At the r2SCAN+rVV10 on rescaled rev-vdW-DF2 geometries level, an interstitial O atom in the subsurface layers of the Co/Si-terminated CoSi(100) slab (O coverage of 1.3 atoms/nm², most favorable site 2.15 to 4.3 Å beneath the surface) (remark: the same calculation in rev-vdW-DF2 missed its lab check on pure metals; the slab may have a lower magnetic state; the clean slab may be magnetic) shows an energy of absorption of oxygen with respect to gaseous H2O minus H2 (negative when exothermic) of 3.12 eV.

At the HSE06 on r2SCAN+rVV10 geometries level, a free-standing (110) film of 8 cation layers cut from polar orthorhombic (Pca21) ZrO2 (polar axis c, with 1 × (O replaced by NH) on each face per 37 Å² cell) (remark: this method missed its lab check; sensitive to the arrangement of H; the k-mesh can miss a band edge) shows an ionisation energy from the bulk band edge (mean of both faces) of 6.69 eV.

According to r2SCAN on HSE06 geometries, an interstitial H atom neighboring C incorporated on the Si sublattice in zinc-blende SiGe (an ordered alloy, charge 0, spin 1/2, about C3v symmetry, nucleus: C with 1 H at 1.11 Å and 3 Ge at 2.05 Å, part of the defect, 3.27 Å from the atom with the most spin) (remark: in a test radical the isotropic part was over 25% off the all-electron value) has an isotropic ¹³C hyperfine coupling constant of 108 MHz and an anisotropic ¹³C HFC A_aniso (A∥ = A_iso + 2A_aniso) of 6.39 MHz.

According to PBEsol at r2SCAN's lattice, an interstitial H atom neighboring a Si monovacancy in 4H-silicon carbide (4H polytype, charge -1, C3v symmetry, local vibrational mode: the 2nd highest of 3, a bend or wag of H across its bond to C, 2-fold degenerate) (remark: the ground state's spin is unsure) has a harmonic vibrational frequency of 978 1/cm.

According to PBE0-D3(BJ)//ωB97X-D3(BJ), electron-impact ion-pair formation from gas-phase C(OH)2 yielding C(OH)⁺ and OH⁻ (remark: not checked against measurements) has a thermodynamic threshold energy at 0 K of 11.22 eV.

According to optB88-vdW//rev-vdW-DF2, the reaction RhCp(CO)2* → Rh(cyclo[CCHCHCHCH])(CO)2* + H* on Al/Rh-terminated RhAl(110) (remark: this method puts whole depositions too far uphill) has a ΔE_rxn (species adsorbed separately) of 0.01 eV.

At the r2SCAN with semicore states level, an In atom (bonded to 5 O at 2.04 to 2.39 Å) in low-density a-InGaZnO4 (ρ = 5.53 g/cm³) (quenched structure 5, no defects) (remark: such values missed their lab check, which had only other elements; a learned potential made the glass) shows a ¹¹⁵In C_Q of 316 MHz.

At the RPBE-D3//r2SCAN+rVV10 level, Co(CO)3(NO) adsorbed on bare anatase TiO2(101) (coverage 0.86 per nm², intact) (remark: not checked against measurements) shows an adsorption energy E_ads (negative = exothermic) of -0.45 eV.

According to HSE06 ΔSCF on r2SCAN geometries, an In atom (neighbours O at 2.02, 2.08, 2.12, 2.13 and 2.15 Å; nearest metal In at 3.12 Å) in amorphous In-Ga-Zn oxide (In:Ga:Zn = 2:1:1) (defect-free, quenched sample 7) (remark: not checked against measurements; a learned potential made the glass) has an indium 3d core-level binding energy minus its mean value in the film without defects of -0.11 eV.

According to ωB97M-V//ωB97X-D3(BJ), the gas-phase dissociative electron attachment e⁻ + MoCpF → MoCp⁻ + F (remark: not checked against measurements) has a thermodynamic threshold energy at 0 K of 5.56 eV.

According to harmonic transition-state theory on RPBE//rev-vdW-DF2, the reaction CH3NCH* → CH3N* + CH* on Si-terminated hexagonal MoSi2(10-11) (remark: the barrier may be too low, as DFT didn't follow the whole path) has a log₁₀ of the forward rate constant kf (s⁻¹) at 200 °C of 1.4, a log₁₀ of the forward rate constant kf (s⁻¹) at 300 °C of 3.5, a log₁₀ of the forward rate constant kf (s⁻¹) at 400 °C of 5.0 and a log10 of the site-normalized backward rate constant in s⁻¹ at unit coverages, 300 °C of -0.6.

According to HSE, free-standing 2H-MoS2 monolayer with Pt at the Mo site (remark: such sites, shapes and spins missed their lab check) has a M_tot (spin only, q = +2) of 0.0 μ_B, a minimum Pt–S distance for defect charge +2 of 2.32 angstrom, a q_Bader(Pt), charge state +2 of 0.17 e, a M_tot (spin only, q = +1) of 1 μ_B, a minimum Pt–S distance for defect charge +1 of 2.31 angstrom and a q_Bader(Pt), charge state +1 of 0.19 e.

At the RPBE level, magnesium solute on a cobalt site at an edge ⟨a⟩ dislocation on the basal plane of cobalt (P6_3/mmc) (b = 1/3⟨11-20⟩, line direction ⟨1-100⟩, slip plane (0001), one defect per 8.7 Å of dislocation line) shows a shortest bond length of Mg at the dislocation core of 2.53 angstrom, a Löwdin charge on Mg at the dislocation core of 1.02 e, a Hirshfeld-projected atomic moment of magnesium at the dislocation core of 0.08 μ_B, a distance r from the core center, most stable site of 3.1 angstrom and an excess Voronoi volume of the lowest-energy site, evaluated in the undecorated dislocation core of 6.3 %.

At the r2SCAN + transition-state theory level, vacant O site in amorphous In–Ga–Zn oxide (In:Ga:Zn = 1:2:1) (realization no. 6 of the 171-atom cell) (remark: a learned potential made the glass; not checked against measurements) shows a log₁₀(D / cm² s⁻¹) at 100 °C for EF = E_CBM, including trapping at q = 0 of -19.7, a log₁₀(D / cm² s⁻¹) at 200 °C for EF = E_CBM, including trapping at q = 0 of -15.9, a log₁₀(D / cm² s⁻¹) at 300 °C for EF = E_CBM, including trapping at q = 0 of -13.5 and a log₁₀(D / cm² s⁻¹) at 400 °C for EF = E_CBM, including trapping at q = 0 of -11.8.

According to CCSD(T)//ωB97X-D3(BJ), the gas-phase dissociation SiH3Me → SiH3 + CH3 (remark: not checked against measurements) has a bond cleavage energy at 0 K of 3.73 eV.

According to r2SCAN+rVV10, a zero-bias junction of FE Hf0.5Zr0.5O2(001) (Pca2_1) with Ti-terminated TiN(111) on both sides (8 cation planes thick, ordered alloy, rock-salt TiN strained to fit the film, abrupt single-domain model, polarization counted from cubic fluorite, polarized from bottom to top, with one O vacancy between cation planes 6 and 7 from the bottom, on a site that is fourfold in the bulk, one per 79 Å², neutral cell, planes counted from the interface that the polarization points away from) (remark: not checked against measurements; the film became distorted at an interface) has a Bader charge averaged over the cations in cation plane 1 of 2.19 e, a Bader charge averaged over the cations in cation plane 2 of 2.67 e, a Bader charge averaged over the cations in cation plane 3 of 2.67 e, a Bader charge averaged over the cations in cation plane 4 of 2.67 e, a Bader charge averaged over the cations in cation plane 5 of 2.67 e and a Bader charge averaged over the cations in cation plane 6 of 2.55 e.

According to r²SCAN, a Ge dangling bond backed by two Ge atoms and one Si atom near the interface of SiO2 on Si0.25Ge0.75(001) at its own lattice constant (0.5 Å into the Si0.25Ge0.75 from interface 2, total charge 0, reaction: Ge• + H2 → Ge-H + H) (remark: one path at one site in one model; the released atom ends up bonded, not free; more than one step, with one saddle converged; the same calculation in HSE06 missed its lab check) has an Ea (forward) of 1.45 eV.

At the r2SCAN+rVV10 level, Et2Zn on a clean Ru(0001) surface (coverage 0.63 per nm², reacted: split into ZnC2H5 (on Ru) and C2H5 (on Ru), 1 Zn-C bond opened) shows a net atomic (Bader) charge on the original adsorbate atoms of -0.12 e and a ΔWF on adsorption of -0.37 eV.

According to transition-state theory on PBEsol with r2SCAN+rVV10's prefactor, a single Cu adatom at a B step (with a triangular microfacet), with Ni in every second site of its edge, of Cu(111) (remark: the same calculation in r2SCAN+rVV10 missed its lab check on barriers; the added element's arrangement is assumed) has an edge-diffusion jump rate per path along the base of the step at 25 °C of 130000 s⁻¹, an edge-diffusion jump rate per path along the base of the step at 100 °C of 3.7e+06 s⁻¹, an edge-diffusion jump rate per path along the base of the step at 250 °C of 1.7e+08 s⁻¹ and an edge-diffusion jump rate per path along the base of the step at 400 °C of 1.4e+09 s⁻¹.

At the r2SCAN+rVV10 level, Sn on Te's site in zinc-blende CdTe (F-43m) (remark: the spin is unsure) shows a N_unpaired (q = +2) of 0.0, a N_unpaired (q = -1) of 1 and a N_unpaired (q = -2) of 0.0.

According to scalar-relativistic LDA, the isolated neutral Cu–Br diatomic system (state: lowest found, energy reference: free atoms) (remark: not checked against measurements) has an interaction energy at a separation of 1.2 Å of 35.12 eV, an interaction energy at a separation of 1.3 Å of 20.34 eV, an interaction energy at a separation of 1.4 Å of 10.90 eV, an interaction energy at a separation of 1.5 Å of 4.853 eV, an interaction energy at a separation of 1.6 Å of 1.017 eV and an interaction energy at a separation of 1.8 Å of -2.788 eV.

According to HSE06 ΔSCF, an Al atom (bonded to 6 O at 1.87 to 2.02 Å; 0.9 Å into the amorphous Al2O3 from the SiO2/Al2O3 interface nearest the channel's lower face) in a stack of Al2O3/SiO2 on Si(001) (remark: atoms' shifts narrowly missed their lab check; one small model of the interface; the frozen core made Al's shifts 12% off in test molecules) has an Al 2p core-electron binding energy shift (ΔCEBE), with the a-Al2O3 interior average set to zero of 0.29 eV.

According to B3LYP-D4/C-PCM, the second transition state in the aqueous cleavage of the Y-O bond of Y(OH)F(H2O)-OY(OH)2(H2O) (a cluster model of Y2O3) by F⁻ (3 further explicit waters, etchant at 1 mol/L, a path on which the metal first binds the new group; at this point: Y-O breaks) has an Y–O distance to the leaving group of 3.265 angstrom and an abs(ν_imag) of 94 1/cm.

According to rev-vdW-DF2//r2SCAN+rVV10, the etch step (*O)3Si(OH) + HF(g) → (*O)3SiF + H2O(g) (HF replacing OH) on hydroxylated α-cristobalite SiO2(101) with 4.9 single silanols per nm² (1.63 nm² surface cell) (remark: r2SCAN+rVV10 missed its lab check on barriers) has an activation energy from the adsorbed state of 1.18 eV, a transition state energy with respect to the separated reactants of 0.55 eV and a reverse activation barrier relative to the adsorbed products of 1.08 eV.